First-principles data

Crystal  Symmetry  Case  Functional  Mean outward displacement of first-shell atoms from the defect site [Å]  Maximum displacement of a host atom from its unrelaxed position [Å]
Au4InSb  P2/c  neutral In-on-Au antisite (site 2 of 2), 24-atom cell  r2SCAN  0.051  0.256
MoReV2S8  Pmm2, orthorhombic  neutral missing S atom (Va_S) (next to 2 Re and 1 V), 24-atom supercell  r2SCAN+rVV10  -0.011  0.058
Al4Ga4P7As  R3m, rhombohedral  neutral antisite Al on the Ga sublattice (AlGa) (site 3 of 4), 48-atom supercell  r2SCAN  0.002  0.004
Mn2Zr2CGe2  I4/mmm  neutral Mn vacancy, 35-atom cell  r2SCAN  -0.031  0.138
Al2In5Sb7  P1, triclinic  neutral missing Sb atom (VSb) (site 4 of 4), 28-atom supercell  r2SCAN  -0.252  1.117
Ti3HfO8  Cm, monoclinic  neutral missing O atom (VO) (site 3 of 8), 36-atom supercell  r2SCAN  0.082  0.121
ScYSe2  P-3m1, trigonal  neutral missing Se atom (VSe), 36-atom supercell  r2SCAN  -0.043  0.065
Hf3SSeTe4  P3m1, trigonal  neutral missing Te atom (VTe) (site 3 of 4), 36-atom supercell  r2SCAN+D3(BJ)  -0.001  0.041
Sn2GeSi  P-3m1, trigonal  neutral missing Si atom (VSi), 32-atom supercell  r2SCAN  -0.487  2.005
GaTi2C  R-3m, rhombohedral  neutral antisite C on the Ga sublattice (CGa), 64-atom supercell  r2SCAN  0.028  0.340
In3GaTe3S  Cm  neutral S-on-In antisite (4-fold site), 32-atom cell  r2SCAN  0.087  0.732
Ca3Pt4Si2  C2/m  neutral Pt vacancy (3-fold site), 27-atom cell  r2SCAN  0.247  0.358
NbTi4HfN6  Pm, monoclinic  neutral missing N atom (VN) (next to 1 Nb and 5 Ti), 24-atom supercell  r2SCAN  0.064  0.093
SiGe  R3m, rhombohedral  neutral missing Si atom (VSi) (site 2 of 8), 48-atom supercell  r2SCAN  -0.566  1.975
Zn2CdMg2Se5  P1, triclinic  neutral missing Mg atom (VMg) (site 2 of 2), 30-atom supercell  PBEsol  -0.166  0.193
TiCu3S4  I-42m  neutral Cu vacancy (site 1 of 2), 32-atom cell  r2SCAN  0.018  0.042
Al3Ru4Ti  I4/mmm, tetragonal  neutral missing Al atom (VAl) (site 2 of 2), 32-atom supercell  r2SCAN  -0.066  0.098
GaPd3Ca2  R-3m, rhombohedral  neutral missing Pd atom (VPd), 24-atom supercell  r2SCAN  -0.001  0.087
ZnCaGe  P31m, trigonal  neutral antisite Zn on the Ge sublattice (ZnGe) (3-fold site), 27-atom supercell  r2SCAN  -0.032  0.062
NiCoScGe2  I-4m2, tetragonal  neutral antisite Sc on the Ge sublattice (ScGe), 25-atom supercell  r2SCAN  0.131  0.193
CdSiAsP  I212121, orthorhombic  neutral antisite As on the P sublattice (AsP), 32-atom supercell  r2SCAN  0.070  0.089
CdPbSeTe  R3m, rhombohedral  neutral antisite Se on the Pb sublattice (SePb), 28-atom supercell  PBEsol  -0.013  0.209
NbTa2Hf3C6  P-1, triclinic  neutral missing C atom (VC) (next to 3 Hf, 2 Nb and 1 Ta), 24-atom supercell  r2SCAN  0.064  0.098
PtFeSc2  Fm-3m, cubic  neutral missing Fe atom (VFe), 32-atom supercell  r2SCAN  -0.001  0.012
HfGe3Si2N8  R3m, rhombohedral  neutral missing N atom (VN) (next to 2 Ge and 2 Si), 28-atom supercell  r2SCAN  0.040  0.186
Ti3GeN2  P63/mmc, hexagonal  neutral missing Ti atom (VTi) (6-fold site), 48-atom supercell  r2SCAN  0.080  0.098
Ga4Mn3  R-3m, rhombohedral  neutral missing Ga atom (VGa) (11-fold site), 28-atom supercell  PBEsol  -0.035  0.096
Al6CuPt  Pmmm, orthorhombic  neutral missing Al atom (VAl) (site 2 of 3), 32-atom supercell  r2SCAN  -0.026  0.118
Sc4PSe2S  P2/m, monoclinic  neutral missing Sc atom (VSc) (next to 2 P, 1 S and 3 Se), 32-atom supercell  r2SCAN  0.006  0.059
Fe3PtNi4  I4/mmm  neutral Ni-on-Pt antisite, 32-atom cell  r2SCAN  -0.044  0.049
Sn4S7Te  Pm, monoclinic  neutral missing Sn atom (VSn) (site 4 of 4), 24-atom supercell  r2SCAN+D3(BJ)  -0.009  1.642
Pd2Pt9Sb  P4/mmm, tetragonal  neutral missing Pt atom (VPt) (site 2 of 4), 24-atom supercell  r2SCAN  -0.046  0.132